At the WC level, CsPb2F5 [I4/mmm, No. 139] shows a calculated direct band gap of 3.595 eV.
According to rSCAN, WCu2 [P6/mmm, No. 191] has a formation energy from the elements of 0.41 eV per atom.
At the r²SCAN level, AgGa3As2Se2 [P-4m2] (+1.2% biaxial strain in the (110) plane) shows a minimum optical phonon frequency ω_min at the Γ point (imaginary modes negative) of 31.40 cm-1.
According to GGA-PBEsol, LaRhF6 [R-3, No. 148] has a static εr of 6.1.
At the r²SCAN level, MoCu4 [R-3m] shows a formation energy from the elements of 0.19 eV per atom.
According to HSE06, TaW2MoP4 [Amm2, No. 38] has a density of states within about 0.2 eV of the Fermi energy of 0.268 states/eV per atom.
According to r2SCAN+SOC, In6N2P2SbAs [P1, No. 1] (remark: doubtful: it includes the strain energy of another functional's geometry) has a formation energy from the elements of -0.13 eV per atom.
According to r²SCAN, Sc4RuIr3 [I4/mmm, No. 139] has a density of states within about 0.2 eV of the Fermi energy of 0.296 states/eV per atom.
According to MACE-MPA-0 (machine-learned potential), Ba2Y2O5 [C2/m, No. 12] has a formation energy from the elements of -3.18 eV per atom.
According to r²SCAN, KRhTe2 [R-3m, No. 166] (remark: without LO-TO splitting) has a highest phonon wavenumber at q = 0 (without LO–TO splitting) of 194 cm-1.
At the vdW-DF-cx level, LaCl2I [R-3m, No. 166] shows a formation energy from the elements of -2.32 eV per atom.
According to r²SCAN, RbCd2BO3BrCl [R3, No. 146] has a calculated direct band gap of 3.750 eV.